With PBEsol, we obtain for VZn2Al (P4/mmm) (-3% biaxial strain in the (100) plane) a D(E) averaged from about 0.2 eV below to about 0.2 eV above E_F of 0.327 states/eV per atom, an average Fermi velocity of 4.468 10⁵ m/s, an elastic strain energy of 23.84 meV/atom and a mean in-plane stress (negative in compression) of -9.345 GPa.